Simulation summary

Formula & Symmetry & System & Method & Remark & Result \\
\hline
Cu$_{4}$W & I4/m & - & PBEsol & - & DOS near E$_{F}$ (about ±0.2 eV) 0.718 states/eV per atom; shear modulus (VRH average) 38.65 GPa; E$_{Hill}$ 109.0 GPa; elastic stiffness constant C$_{11}$ 262.9 GPa; elastic stiffness constant C$_{12}$ 170.5 GPa; elastic stiffness constant C$_{13}$ 166.9 GPa \\
InAl3N2As2 & Cm & - & r2SCAN+SOC & - & DOS near E$_{F}$ (about ±0.2 eV) 0.088 states/eV per atom \\
MgTaRh2 & P4/mmm & - & LDA (VWN) & - & DOS near E$_{F}$ (about ±0.2 eV) 0.762 states/eV per atom; average electron speed at the Fermi level 3.911 10⁵ m/s \\
Mo$_{2}$VZr$_{2}$ & R$\bar{3}$m & - & BLYP & - & DOS near E$_{F}$ (about ±0.2 eV) 1.258 states/eV per atom \\
3R-NbSe$_{2}$ & - & -1% biaxial strain parallel to (0001) & LAK & - & DOS near E$_{F}$ (about ±0.2 eV) 0.863 states/eV per atom; average electron speed at the Fermi level 2.440 10⁵ m/s \\
Cu$_{2}$NiNb & P4mm & fixed MoNiCu$_{2}$ cell & r2SCAN-L & - & DOS near E$_{F}$ (about ±0.2 eV) 0.637 states/eV per atom; average electron speed at the Fermi level 4.229 10⁵ m/s \\
Pt$_{2}$Te & P6$_{3}$/mmc & - & optB86b-vdW & - & DOS near E$_{F}$ (about ±0.2 eV) 0.495 states/eV per atom \\
YCo2Ge2 & I4/mmm & - & r2SCAN & - & DOS near E$_{F}$ (about ±0.2 eV) 0.515 states/eV per atom; direction-averaged Drude plasma frequency 3.931 eV; intraband plasma energy for polarisation parallel to the basal plane 3.173 eV; unscreened plasma frequency along c 5.121 eV; (ρλ)_avg over directions 15.43 10⁻¹⁶ Ω m²; (ρλ)_ab 20.48 10⁻¹⁶ Ω m² \\
TaAu & P4/nmm & - & HISS & - & DOS near E$_{F}$ (about ±0.2 eV) 0.746 states/eV per atom; average electron speed at the Fermi level 4.102 10⁵ m/s \\
Ge$_{5}$C$_{3}$ & R3m & - & GFN1-xTB (tight binding) & - & DOS near E$_{F}$ (about ±0.2 eV) 0.232 states/eV per atom; shear modulus (VRH average) 19.12 GPa; E$_{Hill}$ 51.62 GPa; elastic stiffness constant C$_{11}$ 173.4 GPa; elastic stiffness constant C$_{12}$ 72.49 GPa; elastic stiffness constant C$_{13}$ 11.70 GPa \\
Mo$_{4}$Se$_{3}$ & R$\bar{3}$m & - & optB86b-vdW & - & DOS near E$_{F}$ (about ±0.2 eV) 0.555 states/eV per atom \\
TiTaCuC & R3m & - & PBEsol & - & DOS near E$_{F}$ (about ±0.2 eV) 0.508 states/eV per atom; average electron speed at the Fermi level 2.459 10⁵ m/s; shear modulus (VRH average) 45.67 GPa; E$_{Hill}$ 126.0 GPa; elastic stiffness constant C$_{11}$ 318.4 GPa; elastic stiffness constant C$_{12}$ 122.3 GPa \\
Al$_{2}$InRe & I4/mmm & fixed MnInAl$_{2}$ cell & HSE06 & - & DOS near E$_{F}$ (about ±0.2 eV) 0.403 states/eV per atom; average electron speed at the Fermi level 4.228 10⁵ m/s \\
WRuO$_{5}$ & I4mm & - & r2SCAN+SOC & - & DOS near E$_{F}$ (about ±0.2 eV) 0.362 states/eV per atom; largest atomic spin magnetic moment 0.988 μB; maximum absolute local orbital moment 0.050 μB \\
Cu$_{2}$Ag$_{2}$LaMg & P$\bar{3}$m1 & fixed MgLaAg$_{2}$Zn$_{2}$ cell & HSE06 & - & DOS near E$_{F}$ (about ±0.2 eV) 0.331 states/eV per atom \\
PrCoSi & P4/nmm & - & LDA+SOC & 4f moments left out & DOS near E$_{F}$ (about ±0.2 eV) 0.776 states/eV per atom; largest atomic spin magnetic moment 0.185 μB; maximum absolute local orbital moment 0.005 μB \\
WMoTa$_{2}$C$_{3}$ & R3m & - & OFR2 & - & DOS near E$_{F}$ (about ±0.2 eV) 0.476 states/eV per atom \\
Rh$_{3}$Cr & P6$_{3}$/mmc & - & r2SCAN+rVV10 & - & DOS near E$_{F}$ (about ±0.2 eV) 1.077 states/eV per atom; spin polarization near the Fermi level 26.46 %; largest atomic spin magnetic moment 2.824 μB \\
TiNbCN & Pmm2 & - & TM & - & DOS near E$_{F}$ (about ±0.2 eV) 0.791 states/eV per atom; average electron speed at the Fermi level 2.520 10⁵ m/s \\
tetragonal perovskite NbSrO$_{3}$ & I4/mcm & - & rSCAN & - & DOS near E$_{F}$ (about ±0.2 eV) 0.265 states/eV per atom \\
SiW & P4/nmm & - & LDA & - & DOS near E$_{F}$ (about ±0.2 eV) 0.233 states/eV per atom; average electron speed at the Fermi level 4.885 10⁵ m/s \\
SrPdCuGe2 & I-4m2 & at 12 GPa & r2SCAN & - & DOS near E$_{F}$ (about ±0.2 eV) 0.422 states/eV per atom \\
Cu$_{3}$Ir & Pmmm & - & PBEsol & - & DOS near E$_{F}$ (about ±0.2 eV) 0.722 states/eV per atom; average electron speed at the Fermi level 4.384 10⁵ m/s; shear modulus (VRH average) 63.46 GPa; E$_{Hill}$ 172.8 GPa; direction-averaged Drude plasma frequency 6.318 eV; (ρλ)_avg over directions 6.922 10⁻¹⁶ Ω m² \\
CuRuW$_{2}$ & Cmmm & - & SOGGA11 & - & DOS near E$_{F}$ (about ±0.2 eV) 0.624 states/eV per atom \\
La2Ni3Ge & P-6m2 & -1% biaxial strain in the (0001) plane & HSE06 & - & DOS near E$_{F}$ (about ±0.2 eV) 0.437 states/eV per atom; strain energy 2.359 meV/atom; half-trace of the in-plane stress tensor (compression negative) -2.026 GPa \\
MgScY & I4mm & - & BEEF-vdW & doubtful: the average over energy may be far from the value at the Fermi level itself, and can even change the other way & DOS near E$_{F}$ (about ±0.2 eV) 1.583 states/eV per atom \\
Cd$_{2}$OTe & I$\bar{4}$2d & - & PBEsol & - & DOS near E$_{F}$ (about ±0.2 eV) 0.134 states/eV per atom \\
CuAuAgSbTe$_{4}$ & P222 & fixed AgAuCuVTe$_{4}$ cell & LDA & - & DOS near E$_{F}$ (about ±0.2 eV) 0.795 states/eV per atom \\
Ag$_{2}$AsS$_{3}$ & Imm2 & -4.5% (100) biaxial strain, out-of-plane dimension fixed & r2SCAN & doubtful: the average over energy may be far from the value at the Fermi level itself, and can even change the other way & DOS near E$_{F}$ (about ±0.2 eV) 0.539 states/eV per atom \\
Ni7Al & I4/mmm & -1.5% biaxial strain in the (100) plane & MS-B86bl & - & DOS near E$_{F}$ (about ±0.2 eV) 0.956 states/eV per atom; spin polarization near the Fermi level -57.77 %; largest atomic spin magnetic moment 0.655 μB \\
Pt$_{6}$VTa & Cmmm & +1.6% biaxial strain parallel to (001) & r2SCAN & - & DOS near E$_{F}$ (about ±0.2 eV) 0.573 states/eV per atom; spin polarization near the Fermi level 29.83 %; largest atomic spin magnetic moment 1.575 μB; strain energy 12.08 meV/atom; half-trace of the in-plane stress tensor (compression negative) 7.731 GPa \\
Rh$_{2}$Y$_{2}$Mg & Immm & under an applied pressure of 3 GPa & r2SCAN+SOC & - & DOS near E$_{F}$ (about ±0.2 eV) 0.495 states/eV per atom \\